Calculated properties

Q: What does PBEsol give for MnAs (Pnma) (-1.5% biaxial strain parallel to (001), zero out-of-plane strain)?
A: The N(E) within ~0.2 eV of E_F is 0.518 states/eV per atom, the spin polarization near E_F is -47.98 %, the largest local spin magnetic moment μ_spin is 1.596 μB and the mean biaxial stress (tension positive) is -5.777 GPa.
In experiments on unstrained MnAs (NiAs type, P63/mmc), the ordered moment is 3.4 μB (for Mn).